| Crystal | Symmetry | Functional | Result | experiment |
|---|---|---|---|---|
| Mg$_2$Cd$_3$Se$_5$ | I-4m2, No. 119 | Boltzmann equation in r2SCAN+rVV10 | share of the lattice thermal conductivity that is tunnelling between modes at 300 K by the Boltzmann equation in r2SCAN 2.24 %; ratio of the best direction's lattice thermal conductivity to the worst's at 300 K by the Boltzmann equation in r2SCAN 1.36; lattice thermal conductivity in its worst direction at 300 K by the Boltzmann equation in r2SCAN 3.84 W/(m K); mean width of the phonons, as a share of their frequency, at 300 K by the Boltzmann equation in r2SCAN 1.54 %; mean lattice thermal conductivity at 300 K by the Boltzmann equation in r2SCAN 4.76 W/(m K); mean lattice thermal conductivity in r2SCAN with dispersion forces at 300 K in grains of 20 nm 1.52 W/(m K) | - |
| Mg$_2$ZnSeS$_2$ | Cmc2$_1$, No. 36 | Boltzmann equation in r2SCAN+rVV10 | share of the lattice thermal conductivity that is tunnelling between modes at 300 K by the Boltzmann equation in r2SCAN 1.36 %; ratio of the best direction's lattice thermal conductivity to the worst's at 300 K by the Boltzmann equation in r2SCAN 1.23; lattice thermal conductivity in its worst direction at 300 K by the Boltzmann equation in r2SCAN 10.22 W/(m K); mean width of the phonons, as a share of their frequency, at 300 K by the Boltzmann equation in r2SCAN 1.01 %; mean lattice thermal conductivity in r2SCAN with dispersion forces at 300 K 11.1 W/(m K) | - |
| AgCdGaTe$_3$ | Cm, No. 8 | Boltzmann equation in r2SCAN+rVV10 | share of the lattice thermal conductivity that is tunnelling between modes at 300 K by the Boltzmann equation in r2SCAN 4.22 %; ratio of the best direction's lattice thermal conductivity to the worst's at 300 K by the Boltzmann equation in r2SCAN 1.34; lattice thermal conductivity in its worst direction at 300 K by the Boltzmann equation in r2SCAN 1.46 W/(m K); mean width of the phonons, as a share of their frequency, at 300 K by the Boltzmann equation in r2SCAN 3.43 %; mean lattice thermal conductivity at 300 K by the Boltzmann equation in r2SCAN 1.66 W/(m K); mean lattice thermal conductivity in r2SCAN with dispersion forces at 300 K in grains of 20 nm 0.696 W/(m K) | - |
| Al2SiS | I-42d | Boltzmann equation in r2SCAN | share of the lattice thermal conductivity that is tunnelling between modes at 300 K by the Boltzmann equation in r2SCAN 1.30 %; ratio of the lattice thermal conductivity in r2SCAN at 300 K in the best direction to that in the worst 1.02; lattice thermal conductivity in r2SCAN at 300 K in the worst direction 23.68 W/(m K); mean width of the phonons, as a share of their frequency, in r2SCAN at 300 K 0.9 %; mean lattice thermal conductivity at 300 K by the Boltzmann equation in r2SCAN 23.98 W/(m K) | - |
| CdAl$_4$O$_7$ | C2/c, No. 15 | Boltzmann equation in r2SCAN | share of the lattice thermal conductivity that is tunnelling between modes at 300 K by the Boltzmann equation in r2SCAN 7.09 %; ratio of the best direction's lattice thermal conductivity to the worst's at 300 K by the Boltzmann equation in r2SCAN 1.41; lattice thermal conductivity in its worst direction at 300 K by the Boltzmann equation in r2SCAN 7.28 W/(m K); mean width of the phonons, as a share of their frequency, at 300 K by the Boltzmann equation in r2SCAN 1.23 %; mean lattice thermal conductivity in r2SCAN at 300 K 8.32 W/(m K) | - |
| α-ScO(OH) | Pnma | Boltzmann equation in r2SCAN | share of the lattice thermal conductivity that is tunnelling between modes at 300 K by the Boltzmann equation in r2SCAN 1.92 %; ratio of the best direction's lattice thermal conductivity to the worst's at 300 K by the Boltzmann equation in r2SCAN 2.40; lattice thermal conductivity in its worst direction at 300 K by the Boltzmann equation in r2SCAN 10.99 W/(m K); mean width of the phonons, as a share of their frequency, at 300 K by the Boltzmann equation in r2SCAN 1.34 %; mean lattice thermal conductivity at 300 K by the Boltzmann equation in r2SCAN 16.32 W/(m K) | - |
| Ba$_6$SnNb$_4$O$_{18}$ | R-3m, No. 166 | Boltzmann equation in r2SCAN | share of the lattice thermal conductivity that is tunnelling between modes at 300 K by the Boltzmann equation in r2SCAN 17.36 %; ratio of the best direction's lattice thermal conductivity to the worst's at 300 K by the Boltzmann equation in r2SCAN 1.56; lattice thermal conductivity in its worst direction at 300 K by the Boltzmann equation in r2SCAN 2.15 W/(m K); mean width of the phonons, as a share of their frequency, at 300 K by the Boltzmann equation in r2SCAN 2.29 %; mean lattice thermal conductivity in r2SCAN at 300 K 2.95 W/(m K) | - |
| NaInSn$_2$ | P2$_1$2$_1$2$_1$, No. 19 | Boltzmann equation in r2SCAN+rVV10 | share of the lattice thermal conductivity that is tunnelling between modes at 300 K by the Boltzmann equation in r2SCAN 15.00 %; ratio of the best direction's lattice thermal conductivity to the worst's at 300 K by the Boltzmann equation in r2SCAN 1.38; lattice thermal conductivity in its worst direction at 300 K by the Boltzmann equation in r2SCAN 0.78 W/(m K); mean width of the phonons, as a share of their frequency, at 300 K by the Boltzmann equation in r2SCAN 3.90 %; mean lattice thermal conductivity at 300 K by the Boltzmann equation in r2SCAN 0.89 W/(m K) | - |
| 24R-carborundum | - | Boltzmann equation in r2SCAN | share of the lattice thermal conductivity that is tunnelling between modes at 300 K by the Boltzmann equation in r2SCAN 0.00 %; ratio of the best direction's lattice thermal conductivity to the worst's at 300 K by the Boltzmann equation in r2SCAN 1.34; lattice thermal conductivity in its worst direction at 300 K by the Boltzmann equation in r2SCAN 307.12 W/(m K); mean width of the phonons, as a share of their frequency, in r2SCAN at 300 K 0.1 %; mean lattice thermal conductivity in r2SCAN at 300 K 377.23 W/(m K) | SiC (phase not stated): thermal conductivity = 4.9 W/(cm K), or 490 W/(m K) (substrate) |
| GaSiAs | Imm2, No. 44 | Boltzmann equation in r2SCAN+rVV10 | share of the lattice thermal conductivity that is tunnelling between modes at 300 K by the Boltzmann equation in r2SCAN 0.20 %; ratio of the best direction's lattice thermal conductivity to the worst's at 300 K by the Boltzmann equation in r2SCAN 1.27; lattice thermal conductivity in its worst direction at 300 K by the Boltzmann equation in r2SCAN 31.62 W/(m K); mean width of the phonons, as a share of their frequency, at 300 K by the Boltzmann equation in r2SCAN 0.41 %; mean lattice thermal conductivity in r2SCAN with dispersion forces at 300 K 34.8 W/(m K) | - |
| LiCuIn$_2$Se$_4$ | I-4, No. 82 | Boltzmann equation in r2SCAN | share of the lattice thermal conductivity that is tunnelling between modes at 300 K by the Boltzmann equation in r2SCAN 1.18 %; ratio of the best direction's lattice thermal conductivity to the worst's at 300 K by the Boltzmann equation in r2SCAN 1.11; lattice thermal conductivity in its worst direction at 300 K by the Boltzmann equation in r2SCAN 5.68 W/(m K); mean width of the phonons, as a share of their frequency, at 300 K by the Boltzmann equation in r2SCAN 1.72 %; mean lattice thermal conductivity at 300 K by the Boltzmann equation in r2SCAN 5.88 W/(m K) | - |
| Tb$_2$NCl$_2$ | P-3m1, No. 164 | Boltzmann equation in r2SCAN+D4 | share of the lattice thermal conductivity that is tunnelling between modes at 300 K by the Boltzmann equation in r2SCAN 0.33 %; mean width of the phonons, as a share of their frequency, in r2SCAN with dispersion forces at 300 K 0.6 % | - |
| magnesium hydroxide fluoride (Mg(OH)F) | Pnma, No. 62 | Boltzmann equation in r2SCAN | share of the lattice thermal conductivity that is tunnelling between modes at 300 K by the Boltzmann equation in r2SCAN 6.43 %; ratio of the best direction's lattice thermal conductivity to the worst's at 300 K by the Boltzmann equation in r2SCAN 2.20; lattice thermal conductivity in its worst direction at 300 K by the Boltzmann equation in r2SCAN 6.75 W/(m K); mean width of the phonons, as a share of their frequency, at 300 K by the Boltzmann equation in r2SCAN 5.37 %; mean lattice thermal conductivity at 300 K by the Boltzmann equation in r2SCAN 10.05 W/(m K) | - |
| pyroxene-type BiGaO$_3$ | - | Boltzmann equation in r2SCAN | share of the lattice thermal conductivity that is tunnelling between modes at 300 K by the Boltzmann equation in r2SCAN 15.58 %; ratio of the best direction's lattice thermal conductivity to the worst's at 300 K by the Boltzmann equation in r2SCAN 2.16; lattice thermal conductivity in its worst direction at 300 K by the Boltzmann equation in r2SCAN 1.86 W/(m K); mean width of the phonons, as a share of their frequency, in r2SCAN at 300 K 2.8 %; mean lattice thermal conductivity at 300 K by the Boltzmann equation in r2SCAN 2.99 W/(m K) | - |
| CdGaSbTe | R3m, No. 160 | Boltzmann equation in r2SCAN+rVV10 | share of the lattice thermal conductivity that is tunnelling between modes at 300 K by the Boltzmann equation in r2SCAN 1.00 %; ratio of the best direction's lattice thermal conductivity to the worst's at 300 K by the Boltzmann equation in r2SCAN 1.26; lattice thermal conductivity in its worst direction at 300 K by the Boltzmann equation in r2SCAN 5.85 W/(m K); mean width of the phonons, as a share of their frequency, at 300 K by the Boltzmann equation in r2SCAN 1.30 %; mean lattice thermal conductivity in r2SCAN with dispersion forces at 300 K 6.9 W/(m K) | - |
| GaAlAsP | R3m | Boltzmann equation in r2SCAN+rVV10 | share of the lattice thermal conductivity that is tunnelling between modes at 300 K by the Boltzmann equation in r2SCAN 0.14 %; ratio of the best direction's lattice thermal conductivity to the worst's at 300 K by the Boltzmann equation in r2SCAN 1.13; lattice thermal conductivity in its worst direction at 300 K by the Boltzmann equation in r2SCAN 46.70 W/(m K); mean width of the phonons, as a share of their frequency, at 300 K by the Boltzmann equation in r2SCAN 0.47 %; mean lattice thermal conductivity at 300 K by the Boltzmann equation in r2SCAN 50.71 W/(m K) | - |
| Cd$_2$Si$_2$AsP$_3$ | C2, No. 5 | Boltzmann equation in r2SCAN | share of the lattice thermal conductivity that is tunnelling between modes at 300 K by the Boltzmann equation in r2SCAN 0.73 %; ratio of the best direction's lattice thermal conductivity to the worst's at 300 K by the Boltzmann equation in r2SCAN 1.08; lattice thermal conductivity in its worst direction at 300 K by the Boltzmann equation in r2SCAN 9.74 W/(m K); mean width of the phonons, as a share of their frequency, in r2SCAN at 300 K 0.9 %; mean lattice thermal conductivity in r2SCAN at 300 K 10.1 W/(m K) | - |
| CsNdHgSe$_3$ | Cmcm, No. 63 | Boltzmann equation in r2SCAN | share of the lattice thermal conductivity that is tunnelling between modes at 300 K by the Boltzmann equation in r2SCAN 12.18 %; ratio of the lattice thermal conductivity in r2SCAN at 300 K in the best direction to that in the worst 3.4; lattice thermal conductivity in r2SCAN at 300 K in the worst direction 0.31 W/(m K); mean width of the phonons, as a share of their frequency, in r2SCAN at 300 K 4.0 %; mean lattice thermal conductivity at 300 K by the Boltzmann equation in r2SCAN 0.71 W/(m K) | - |
| zinc carbodiimide (ZnCN$_2$) | I-42d, No. 122 | Boltzmann equation in r2SCAN | share of the lattice thermal conductivity that is tunnelling between modes at 300 K by the Boltzmann equation in r2SCAN 7.37 %; ratio of the best direction's lattice thermal conductivity to the worst's at 300 K by the Boltzmann equation in r2SCAN 1.20; lattice thermal conductivity in its worst direction at 300 K by the Boltzmann equation in r2SCAN 5.95 W/(m K); mean width of the phonons, as a share of their frequency, at 300 K by the Boltzmann equation in r2SCAN 2.37 %; mean lattice thermal conductivity in r2SCAN at 300 K 6.34 W/(m K) | - |
| Al2MoO6 | P42/mnm | Boltzmann equation in r2SCAN | share of the lattice thermal conductivity that is tunnelling between modes at 300 K by the Boltzmann equation in r2SCAN 6.87 %; ratio of the best direction's lattice thermal conductivity to the worst's at 300 K by the Boltzmann equation in r2SCAN 1.23; lattice thermal conductivity in r2SCAN at 300 K in the worst direction 9.72 W/(m K); mean width of the phonons, as a share of their frequency, at 300 K by the Boltzmann equation in r2SCAN 2.13 %; mean lattice thermal conductivity at 300 K by the Boltzmann equation in r2SCAN 11.22 W/(m K) | - |
| Ag2ZnIn2S5 | Cm | Boltzmann equation in r2SCAN | share of the lattice thermal conductivity that is tunnelling between modes at 300 K by the Boltzmann equation in r2SCAN 8.12 %; ratio of the lattice thermal conductivity in r2SCAN at 300 K in the best direction to that in the worst 1.88; lattice thermal conductivity in r2SCAN at 300 K in the worst direction 1.03 W/(m K); mean width of the phonons, as a share of their frequency, in r2SCAN at 300 K 2.9 %; mean lattice thermal conductivity at 300 K by the Boltzmann equation in r2SCAN 1.43 W/(m K) | - |
| Cu2CdSiSe2S2 | C2 | Boltzmann equation in r2SCAN | share of the lattice thermal conductivity that is tunnelling between modes at 300 K by the Boltzmann equation in r2SCAN 2.97 %; ratio of the best direction's lattice thermal conductivity to the worst's at 300 K by the Boltzmann equation in r2SCAN 1.21; lattice thermal conductivity in its worst direction at 300 K by the Boltzmann equation in r2SCAN 2.92 W/(m K); mean width of the phonons, as a share of their frequency, at 300 K by the Boltzmann equation in r2SCAN 3.40 %; mean lattice thermal conductivity at 300 K by the Boltzmann equation in r2SCAN 3.28 W/(m K) | - |
| Li3SbO4 | P2/c | Boltzmann equation in r2SCAN | share of the lattice thermal conductivity that is tunnelling between modes at 300 K by the Boltzmann equation in r2SCAN 11.54 %; ratio of the best direction's lattice thermal conductivity to the worst's at 300 K by the Boltzmann equation in r2SCAN 1.38; lattice thermal conductivity in its worst direction at 300 K by the Boltzmann equation in r2SCAN 3.84 W/(m K); mean width of the phonons, as a share of their frequency, at 300 K by the Boltzmann equation in r2SCAN 3.99 %; mean lattice thermal conductivity in r2SCAN at 300 K 4.45 W/(m K) | - |
| Sc2SiS | Cmcm | Boltzmann equation in r2SCAN | share of the lattice thermal conductivity that is tunnelling between modes at 300 K by the Boltzmann equation in r2SCAN 1.39 %; mean width of the phonons, as a share of their frequency, at 300 K by the Boltzmann equation in r2SCAN 0.61 % | - |
| Mg$_4$ZnO$_5$ | C2/m, No. 12 | Boltzmann equation in r2SCAN+rVV10 | share of the lattice thermal conductivity that is tunnelling between modes at 300 K by the Boltzmann equation in r2SCAN 4.23 %; ratio of the best direction's lattice thermal conductivity to the worst's at 300 K by the Boltzmann equation in r2SCAN 1.87; lattice thermal conductivity in its worst direction at 300 K by the Boltzmann equation in r2SCAN 12.31 W/(m K); mean width of the phonons, as a share of their frequency, at 300 K by the Boltzmann equation in r2SCAN 1.32 %; mean lattice thermal conductivity in r2SCAN with dispersion forces at 300 K 17.5 W/(m K) | - |
| Ba$_5$In$_2$Sb$_6$ | Pbam, No. 55 | Boltzmann equation in r2SCAN+rVV10 | share of the lattice thermal conductivity that is tunnelling between modes at 300 K by the Boltzmann equation in r2SCAN 11.90 %; ratio of the best direction's lattice thermal conductivity to the worst's at 300 K by the Boltzmann equation in r2SCAN 1.83; lattice thermal conductivity in its worst direction at 300 K by the Boltzmann equation in r2SCAN 0.88 W/(m K); mean width of the phonons, as a share of their frequency, at 300 K by the Boltzmann equation in r2SCAN 1.91 %; mean lattice thermal conductivity in r2SCAN with dispersion forces at 300 K 1.22 W/(m K) | - |
| ZnIn$_2$SnP$_4$ | I-42m, No. 121 | Boltzmann equation in r2SCAN+rVV10 | share of the lattice thermal conductivity that is tunnelling between modes at 300 K by the Boltzmann equation in r2SCAN 0.18 %; ratio of the best direction's lattice thermal conductivity to the worst's at 300 K by the Boltzmann equation in r2SCAN 1.00; lattice thermal conductivity in its worst direction at 300 K by the Boltzmann equation in r2SCAN 39.70 W/(m K); mean width of the phonons, as a share of their frequency, in r2SCAN with dispersion forces at 300 K 0.3 %; mean lattice thermal conductivity at 300 K by the Boltzmann equation in r2SCAN 39.73 W/(m K) | - |
| Ba2W2N5 | C2/m | Boltzmann equation in r2SCAN | share of the lattice thermal conductivity that is tunnelling between modes at 300 K by the Boltzmann equation in r2SCAN 8.14 %; mean width of the phonons, as a share of their frequency, at 300 K by the Boltzmann equation in r2SCAN 3.13 % | - |
| cubic antiperovskite Sr$_3$SbN | - | Boltzmann equation in r2SCAN+rVV10 | share of the lattice thermal conductivity that is tunnelling between modes at 300 K by the Boltzmann equation in r2SCAN 7.15 %; ratio of the best direction's lattice thermal conductivity to the worst's at 300 K by the Boltzmann equation in r2SCAN 1.00; lattice thermal conductivity in its worst direction at 300 K by the Boltzmann equation in r2SCAN 2.78 W/(m K); mean width of the phonons, as a share of their frequency, at 300 K by the Boltzmann equation in r2SCAN 3.39 %; mean lattice thermal conductivity at 300 K by the Boltzmann equation in r2SCAN 2.78 W/(m K) | - |
| Cu$_2$CdSiTeS$_3$ | Cm, No. 8 | Boltzmann equation in r2SCAN | share of the lattice thermal conductivity that is tunnelling between modes at 300 K by the Boltzmann equation in r2SCAN 2.84 %; ratio of the best direction's lattice thermal conductivity to the worst's at 300 K by the Boltzmann equation in r2SCAN 1.23; lattice thermal conductivity in its worst direction at 300 K by the Boltzmann equation in r2SCAN 3.11 W/(m K); mean width of the phonons, as a share of their frequency, at 300 K by the Boltzmann equation in r2SCAN 3.78 %; mean lattice thermal conductivity at 300 K by the Boltzmann equation in r2SCAN 3.44 W/(m K) | - |
| elemental boron (B) | Pnnm, No. 58 | Boltzmann equation in r2SCAN | share of the lattice thermal conductivity that is tunnelling between modes at 300 K by the Boltzmann equation in r2SCAN 1.31 %; ratio of the best direction's lattice thermal conductivity to the worst's at 300 K by the Boltzmann equation in r2SCAN 2.22; lattice thermal conductivity in its worst direction at 300 K by the Boltzmann equation in r2SCAN 27.88 W/(m K); mean width of the phonons, as a share of their frequency, in r2SCAN at 300 K 0.6 %; mean lattice thermal conductivity in r2SCAN at 300 K 42.98 W/(m K) | B (β, R-3m): thermal conductivity = 0.27 W/(cm K) (single crystal, 290 K, averaged over crystal directions) |
| Co$_4$MnS$_8$ | C2/m, No. 12 | Boltzmann equation in r2SCAN | share of the lattice thermal conductivity that is tunnelling between modes at 300 K by the Boltzmann equation in r2SCAN 2.47 %; mean width of the phonons, as a share of their frequency, at 300 K by the Boltzmann equation in r2SCAN 0.80 % | - |